crystal & space group & case & functional & remark & result \\
\hline
single Rh impurity atom in H-free SiOC glass with 9% C & - & charge -1, Fermi level at mid-gap, mean over cells' lowest sites & DD-PBE0 on r²SCAN geometries & not checked against measurements; the glass is a bond-switching model & solution energy (atomic Rh reference) -0.86 eV \\
carbon & Fd-3m & nickel substitutional, charge -1, spin 3/2, about Td symmetry, nucleus: Ni with 4 C at 1.77 Å, part of the defect and with the most spin & PBEsol on HSE06 geometries & not checked against measurements & ⁶¹Ni quadrupole coupling constant 0.00 MHz \\
bare Cu(111) & - & surface Cu atom (bonded to H and 9 Cu, and to Si of the adsorbate; 0.1 Å above the adsorbate-free surface's top heavy atom) beside the adsorbed product of the step SiH3* → SiH2* + H* (earlier: SiH4 dissociates at its bond to H), coverage 1.14 per nm² & RPBE ΔSCF on r²SCAN+rVV10 geometries & its lab check passed, but had no case like this; the product may have lower forms & E$_{B}$(Cu 2p3/2) (E$_{F}$ = 0, calibrated to one experimental line) 933.03 eV; Cu 2p3/2 CLS relative to the substrate component 0.22 eV \\
H/Si(110) (1 ML, on-top sites) & - & ordered monolayer of the alkene C14H28 (Si-H* + R-CH=CH2 → Si-CH2CH2R*, R = dodecyl), 4.79 molecules per nm², 2 per cell & rev-vdW-DF2 & this kind of calculation missed its lab check & ML thickness (top atom of uncoated substrate to top atom of film, leaving out H) 15.6 Å \\
reaction Pt(MeCp)(CH3)3(g) + 18 N2O(g) → Pt(s) + 9 CO2(g) + 8 H2(g) + 18 N2(g) & - & - & RPBE//rev-vdW-DF2 & this method missed its lab check, putting depositions too far uphill & ΔE$_{el}$ for the reaction -42.17 eV; Δ$_{r}$G at 200 °C, p$_{i}$ = 1 bar for every gas -54.54 eV; Δ$_{r}$G at 300 °C, p$_{i}$ = 1 bar for every gas -56.67 eV; Δ$_{r}$G at 400 °C, p$_{i}$ = 1 bar for every gas -58.84 eV \\
hydrogen interstitial defect in a-In-Zn-O, In/Zn = 2/1 & - & 168-atom sample no. 4, Fermi level at the conduction band minimum, against ½H2 & r²SCAN & a learned potential made the glass; the activation energy is too high, to judge by measurements & formation plus migration energy for long-range diffusion, from the lowest-energy site, charge state +1 -0.50 eV \\
oxygen vacancy in amorphous mixed In–Nb oxide, metal ratio In:Nb = 5:1 & - & mean over sites & r²SCAN + transition-state theory & a learned potential made the glass; not checked against measurements; leaves out hops that are too fast for the theory, which lowers the mean & log₁₀ Γ$_{v}$ (Γ$_{v}$ in s⁻¹), minimum-barrier vacancy hop, charge +2, T = 100 °C 5.2; log₁₀ Γ$_{v}$ (Γ$_{v}$ in s⁻¹), minimum-barrier vacancy hop, charge +2, T = 250 °C 7.2; log₁₀ Γ$_{v}$ (Γ$_{v}$ in s⁻¹), minimum-barrier vacancy hop, charge +2, T = 400 °C 8.5 \\
reaction AlH3(N(CH3)3)* → AlH2(N(CH3)3)* + H* on Al-terminated Al3Ta(110) precovered with 17.2 Al per nm² & - & 1.4 nm² cell & optB88-vdW//rev-vdW-DF2 & the same calculation in rev-vdW-DF2 missed its lab check on clean surfaces' barriers & activation energy (E$_{a}$) relative to the adsorbed reactant state 0.31 eV; apparent activation energy relative to the gas-phase reactant -0.43 eV \\
otherwise clean Si(001)-2×1, with its top layer of Ge & - & reaction SnH2* → SnH* + H* (decomposition of an adsorbed fragment; the group's H moves to a surface Ge atom that is two bonds from its site) bridging the two atoms of one dimer (Ge and Ge), 2.36 nm² cell & RPBE//r²SCAN+rVV10 & not checked against measurements & reaction energy -0.45 eV \\
bare Ru(0001) & - & C atom (bonded to 2 H and 2 C; one of 2 alike) of intact adsorbed BuPO3H2, coverage 0.63 per nm² & RPBE ΔSCF on r²SCAN+rVV10 geometries & its lab check passed, but had no case like this & E$_{B}$(C 1s) (E$_{F}$ = 0, calibrated to one experimental line) 284.50 eV \\
AlN(0001) with three F for every four top Al atoms & - & recoil ejection of AlF from the surface, kick along the outward normal to the group AlF as a whole with ligands that it shared with its neighbours, which has 3 Al-N, 1 Al-F and 1 F-Al bonds to the surface and whose Al lies 1.69 Å below the highest atom, 1.00 nm² cell at 0 K, one trajectory after a recoil of 13.12 eV, the departing fragment being the kicked atoms with any ligands that hung on them, less any that have broken away & r²SCAN molecular dynamics & - & maximum force holding the departing fragment back 7.24 eV/Å; rise of the departing fragment at the greatest force 0.89 Å \\
the aqueous cleavage of the Ga-O bond of Ga(OH)2(H2O)-OSi(OH)3 (a cluster model of a silicate of Ga) by HF with H3O⁺ & - & 3 further explicit waters, etchant at 1 mol/L, its parts already together, a path on which the metal first binds the new group & LC-ωPBE-D3(BJ)/SMD//B3LYP-D4 & this method missed its lab check; the change with temperature is unreliable; the metal has fewer neighbors than in many solids, so may react far more easily than its film; the metal may hold too few waters; ωB97M-V's barriers on metals are below measured ones; forms with a further bridge, which can be much lower, were left out & base-10 logarithm of the per-bond Eyring rate in s⁻¹ at 80 °C and a pre-associated etchant concentration of 1 mol L⁻¹ 6.1 \\
ordered Hf$_{0.5}$Zr$_{0.5}$O$_{2}$ & Pc & oxygen-site carbon complexed with hafnium-site titanium, polar orthorhombic phase, Hf and Zr in alternate (001) planes, charge -1, spin 1/2, on the O site with 2 Hf and 1 Zr at a mean 2.11 Å, about C1 symmetry, nucleus: O with 1 Hf at 2.07 Å, 2 Zr at 2.08 to 2.19 Å and 1 Ti at 2.42 Å, 2.79 Å from the atom with the most spin & r²SCAN on HSE06 geometries & this charge is never the stable one & quadrupolar coupling constant χ of oxygen-17 -1.45 MHz; N↑ − N↓ in the atom's Voronoi cell 0.034 electrons \\
amorphous indium-zinc oxide (1:3 In:Zn) & - & O atom (bonded to 1 In and 3 Zn at 1.86 to 2.20 Å), defect-free, quenched sample 7 & r²SCAN & such values missed their lab check; a learned potential made the glass & electric quadrupole coupling constant C_Q of the O-17 nucleus 3.80 MHz; asymmetry parameter η of the electric field gradient tensor 0.57 \\
amorphous In-Ga-Zn oxide (In:Ga:Zn = 4:1:1) & - & Zn atom (neighbours O at 1.87, 1.94, 1.98 and 2.01 Å; nearest metal In at 3.05 Å; 2.19 Å from the defect) at an O vacancy (charge +2; the missing O was bonded to 2 In, 1 Ga and 1 Zn; nearest metals Zn at 2.2 Å, Ga at 2.3 Å, In at 2.5 Å, In at 2.5 Å and Ga at 3.2 Å) & r²SCAN ΔSCF & not checked against measurements; a learned potential made the glass; includes a lasting rearrangement of the glass; without the cell's charged background, about 0.2 eV higher per unit of positive charge & XPS chemical shift ΔE$_{b}$ of the Zn 2p level relative to its mean in the defect-free film -0.08 eV \\
Ni(CH$_{2}$CHCH$_{2}$)$_{2}$ on Ni/Si-terminated NiSi(111) in the presence of preadsorbed iodine (5.2 × 10¹⁴ atoms/cm²) & - & 1.16 nm² cell & rev-vdW-DF2 & the layer rearranges into a higher form than its reference, and a lower one may exist & minimum adsorbate–surface Ni–Si distance 2.29 Å; d$_{min}$(Ni_ads-Ni_surf) 2.69 Å; minimum adsorbate–surface C–Si distance 1.94 Å; d$_{max}$(C-C) within the adsorbate 1.48 Å; longest Ni-C bond length in the adsorbate 2.17 Å \\
fluorinated ZnO(10-10) (wurtzite) with F at 11.9 per nm² & - & C atom (bonded to H and 2 C) of intact adsorbed hexafluoroacetylacetone (enol), coverage 0.75 per nm² & r²SCAN ΔSCF on r²SCAN+rVV10 geometries & its lab check passed, but had no case like this; the surface is metastable, as it has a lower form; at best metastable, as a reacted form is lower; a bond of the surface opens; less sure, as electrons probably drifted into a level that the hole pulls down & BE(C 1s) relative to E$_{vac}$ of the surface prior to adsorption (single-line experimental calibration) 291.95 eV \\
wurtzite GaN & P63mc & Li on Ga's site next to interstitial Li, charge 0, spin 1/2, about Cs symmetry, nucleus: Ga with 4 N at 1.94 to 1.95 Å, 4.37 Å from the atom with the most spin, mean of 2 alike & HSE06 & the isotropic part lacks core polarization & ⁶⁹Ga A-tensor eigenvalue of least magnitude -6.75 MHz; intermediate-magnitude principal value of the ⁶⁹Ga hyperfine tensor -9.43 MHz; ⁶⁹Ga A-tensor eigenvalue of largest magnitude -9.77 MHz \\
bare (1-102) surface of α-Al$_{2}$O$_{3}$ & - & O atom (bonded to H and C, and to Al of the surface; donating an H bond to O) of intact adsorbed EtOH, coverage 0.82 per nm² & PBEsol ΔSCF on r²SCAN+rVV10 geometries & - & BE(O 1s) relative to E$_{vac}$ of the surface prior to adsorption (single-line experimental calibration) 538.65 eV; O 1s CLS relative to the substrate component 2.52 eV \\
anatase titania & I4$_{1}$/amd & titanium-site manganese, charge -2, spin 5/2, about D2d symmetry & HSE06 & - & combined contribution of all manganese atoms to the net spin magnetisation 4.53 electrons; combined contribution of all oxygen atoms to the net spin magnetisation 0.26 electrons; combined contribution of all titanium atoms to the net spin magnetisation 0.21 electrons \\
HfO$_{2}$(001) (monoclinic, hydroxylated, bridging OH at 7.6 nm⁻²) & - & surface Hf atom (bonded to 6 O, and to F of the adsorbate; 1.2 Å below the adsorbate-free surface's top heavy atom) beside intact adsorbed BF3, coverage 0.95 per nm² & PBEsol ΔSCF on r²SCAN+rVV10 geometries & its lab check passed, but had no case like this; less sure for a transition metal in a compound & Hf 4f7/2 CLS relative to the substrate component 0.44 eV \\
interstitial H in amorphous Sn-Zn oxide (Sn:Zn = 1:1) & - & 155-atom sample no. 3 & r²SCAN + transition-state theory & a learned potential made the glass; not checked against measurements & D(H⁺)/D(D⁺) at 100 °C 1.4; D(H⁺)/D(D⁺) at 200 °C 1.4; D(H⁺)/D(D⁺) at 300 °C 1.4; D(H⁺)/D(D⁺) at 400 °C 1.5 \\
InSb:Ga (F-43m, N_Ga = 4.5×10²⁰ cm⁻³, 3.12% of In sites) & - & periodic array of neutral dopants, at the undoped r2SCAN+rVV10 lattice, no spin-orbit coupling & r²SCAN & not checked against measurements & number of free charge carriers in the host bands per impurity atom 0.00 \\
reaction NiCp(NO)(g) + 5 NH3(g) → Ni(s) + 5 HCN(g) + 15/2 H2(g) + NO(g) & - & - & rev-vdW-DF2 & this method missed its lab check, putting depositions too far uphill & ΔE$_{el}$ for the reaction 11.08 eV; Δ$_{r}$G at 200 °C, p$_{i}$ = 1 bar for every gas 4.43 eV; Δ$_{r}$G at 300 °C, p$_{i}$ = 1 bar for every gas 3.41 eV; Δ$_{r}$G at 400 °C, p$_{i}$ = 1 bar for every gas 2.37 eV \\
RuH adsorbed on the Al/Ru termination of RuAl(110) & - & - & RPBE//rev-vdW-DF2 & the same calculation in rev-vdW-DF2 missed its lab check & formation energy with respect to solid Ru and gas-phase H$_{2}$ 1.19 eV \\
product complex of the gas-phase protolysis Co(EtCp)2 + HI → Co(EtCp)I + EtCpH & - & doublet; EtCpH: 1-ethylcyclopentadiene & ωB97X-D3(BJ) & - & H–C distance (bond formed in the reaction) 1.10 Å; Mayer bond order of the H–C bond formed in the reaction 0.92 \\
reaction Rh(acac)(cod)* → Rh(acac)* + cod* on Rh(111) precovered with 5.7 CO per nm² & - & 1.57 nm² cell, acac: acetylacetonate, cod: 1,5-cyclooctadiene & RPBE//rev-vdW-DF2 & only an estimate, as no saddle converged & apparent activation energy relative to the gas-phase reactant 3.85 eV \\
rhombohedral BaTiO3 & R3m & Mo on Ti's site & r²SCAN & the spin is unsure & number of unpaired spins in charge state +2 0.0; number of unpaired spins in charge state +1 1; number of unpaired spins in charge state 0 2; number of unpaired spins in charge state -1 3; local magnetic moment on the Mo atom in charge state +1, within its PAW sphere 0.72 Bohr magnetons; local magnetic moment on the Mo atom in charge state 0, within its PAW sphere 1.38 Bohr magnetons \\
6-layer WS$_{2}$ with stacking sequence AbA-BcB-AbA-BcB-CaC-AbA & - & sites lettered from the bottom, anions in capitals & HSE06 on r²SCAN+rVV10 geometries & not checked against measurements & site-averaged electrostatic potential difference φ_2 − φ_1 (layers indexed bottom to top) -41.1 mV; site-averaged electrostatic potential difference φ_3 − φ_2 (layers indexed bottom to top) 49.0 mV; site-averaged electrostatic potential difference φ_4 − φ_3 (layers indexed bottom to top) -49.4 mV; site-averaged electrostatic potential difference φ_5 − φ_4 (layers indexed bottom to top) -49.8 mV; site-averaged electrostatic potential difference φ_6 − φ_5 (layers indexed bottom to top) -54.4 mV \\
initially bare TiN(100) slab with O in place of N at 5.6 per nm² & - & recoil ejection of TiO2 from the surface, kick along the outward normal to the group TiO2 as a whole with ligands that it shared with its neighbours, which has 3 Ti-N and 8 O-Ti bonds to the surface and whose Ti lies 0.27 Å below the highest atom, 0.71 nm² cell at 0 K & r²SCAN & not checked against measurements & unrelaxed removal energy of neutral TiO$_{2}$ (all atoms fixed) 16.50 eV \\
polar orthorhombic (space group No. 29) Hf$_{0.5}$Zr$_{0.5}$O$_{2}$ with La on 6.25% of cation sites, compensating V_O on 1.56% and uncompensated V_O on 3.12% of O sites & - & stress-free, one quasi-random Hf15Zr15La2O61 cell, uniform polarization reversal with oxygen crossing the cation planes, through Pbcm & r²SCAN+rVV10 & this method missed its lab check; real films switch at far lower fields & intrinsic coercive field for forward switching, from the steepest slope of the energy path 16.1 MV/cm; homogeneous-switching coercive field from the path's steepest slope, backward 14.6 MV/cm \\
amorphous gallium-zinc oxide (1:1 Ga:Zn) & - & O atom (bonded to 2 Ga and 2 Zn; to 2 Ga and 1 Zn without the defect; 2.50 Å from the defect) at an O vacancy with one H 2.2 Å away (charge -1; as H on metal; the missing O was bonded to 1 Ga and 3 Zn; the metals nearest to the vacant site are Ga at 1.5 Å, Zn at 1.7 Å, Zn at 1.8 Å, Zn at 2.0 Å and Ga at 3.3 Å) & r²SCAN & not checked against measurements; a learned potential made the glass; metals trap two of the electrons; without the cell's charged background, about 0.2 eV higher per unit of positive charge; with the core hole its sign may differ & initial-state ΔBE(O 1s) vs. the O mean in the defect-free film -0.01 eV; initial-state O 1s core-level binding energy shift relative to the same atom in the defect-free structure 0.16 eV \\